Calculated properties

Q: What does LDA give for Sc2H2IBr3 (P3m1)?
A: The mean atomic volume is 19 Å^3/atom.

Q: What does PBEsol give for Ba5Bi2OSe (P4/mmm)?
A: The C13 is 19.66 GPa, the C33 is 66.61 GPa, the C44 is 16.14 GPa, the isotropic Poisson ratio (VRH) is 0.262, the polycrystalline P-wave velocity is 3.233 km s⁻¹ and the polycrystalline transverse sound velocity is 1.837 km s⁻¹.

Q: What does PBEsol give for BeMg3SeTe3 (Amm2)?
A: The formation energy per atom is -0.8 eV atom⁻¹.

Task: estimate the r²SCAN result for Hf2MoWO10 (Pm).
Answer: mean atomic volume 13 Å^3/atom

Task: estimate the DD-r2SCANH result for Ni2GeO4 (Fd-3m) (at 2.5 GPa).
Answer: strong optical absorption onset E_onset at 10 μm⁻¹ 4.325 eV, power reflection coefficient at 589 nm 11.66 %, refractive index at a wavelength of 589 nm 2.037, optical extinction coefficient at a wavelength of 589 nm 0.000, refractive index at a wavelength of 193 nm 2.622 and optical extinction coefficient at a wavelength of 193 nm 0.471

Q: What does LAK give for In2ZrI6 (R-3) (remark: doubtful)?
A: The mh* (harmonic average over directions) is 0.724 m₀.

Q: What does PBEsol0 give for chalcopyrite CdSiAs2 (at 1 GPa)?
A: The computed direct gap Eg,dir is 2.102 eV.
Experiment gives CdSiAs2 (I-42d) at ambient pressure a band gap of 1.52 eV.

Q: What does r²SCAN give for VNb9 (P4/mmm)?
A: The N(E) within ~0.2 eV of EF is 1.548 states/eV per atom.

Task: estimate the MACE-MPA-0 (machine-learned potential) result for MgSc4Co5 (P4/mmm).
Answer: shear modulus (VRH average) 52.51 GPa, Young's modulus (Voigt–Reuss–Hill average) 136.1 GPa, C11 204.4 GPa, C12 72.68 GPa, C13 68.22 GPa and C33 175.2 GPa

Q: What does r²SCAN give for Ca3STe2 (P-3m1)?
A: The mean atomic volume is 29 Å^3/atom.

Task: estimate the r²SCAN result for InGa3Al2N6 (C222) (-1% equibiaxial strain in (001)).
Answer: mean atomic volume 12 Å^3/atom

Task: estimate the PBEsol result for ZrPd3Si5 (Imm2).
Answer: N(E) within ~0.2 eV of EF 0.384 states/eV per atom

Q: What does PBEsol give for HfFe4Al8 (I4/mmm) (at 5 GPa)?
A: The mean atomic volume is 13 Å^3/atom.

Q: What does PBEsol give for Pt2CoPdNi4Si4 (Amm2) (+0.5% equibiaxial strain in (001))?
A: The computed energy band gap is 0.0 eV.

Q: What does HSE06 give for L12 Pd3Sn (Pm-3m) (-3% equibiaxial strain in (001))?
A: The computed energy band gap is 0.0 eV.

Q: What does HSE06+D3(BJ) give for V2Zr2Se7Te (Pm) (constrained to the Hf2Zr2Se7Te lattice)?
A: The net magnetization is 0.2 μB per atom.

Task: estimate the PBEsol result for RbTlSc2Te4 (P-6m2).
Answer: bulk elastic modulus 36 GPa

Q: What does vdW-DF3-opt2 give for YPd5Ge2 (Immm)?
A: The N(E) within ~0.2 eV of EF is 0.425 states/eV per atom.

Task: estimate the vdW-DF2 result for NiAs-type NbS.
Answer: C13 106.3 GPa, C33 259.6 GPa, C44 128.5 GPa, isotropic Poisson ratio (VRH) 0.262, polycrystalline P-wave velocity 6.338 km s⁻¹ and polycrystalline transverse sound velocity 3.598 km s⁻¹

Q: What does r²SCAN give for Sc2ZrTaN4 (P2/m) ([001] axis strained uniaxially by +2.25%)?
A: The N(E) within ~0.2 eV of EF is 0.267 states/eV per atom, the E_strained − E_unstrained is 6.699 meV atom⁻¹ and the axial stress under uniaxial loading (tensile positive) is 8.637 GPa.

Q: What does r²SCAN give for Ru2Hf2C3 (C2/m) ([001] axis strained uniaxially by +1.5%)?
A: The longest center-to-vertex distance in the Hf coordination polyhedron is 2.307 Å and the mean transverse strain ε_trans is -0.402 %.

Q: What does HSE06 give for CaAgTeF (P4/nmm) ([001] axis strained uniaxially by -1%)?
A: The cell parameter a is 4.187 Å, the c lattice constant is 9.559 Å, the density is 5.837 g/cm³, the avg. NN distance rNN is 2.653 Å, the shortest Ca–X distance (X in the first shell) is 2.416 Å and the longest center-to-vertex distance in the Ca coordination polyhedron is 2.416 Å.

Q: What does PBEsol give for Pb6S5Se (C2/m) ([100] axis strained uniaxially by +1.6%)?
A: The E_strained − E_unstrained is 1.279 meV atom⁻¹ and the axial stress under uniaxial loading (tensile positive) is 1.008 GPa.

Task: estimate the PET-OMat-S (machine-learned potential) result for ZnTi2Te4 (C2/m).
Answer: formation energy per atom -0.6 eV atom⁻¹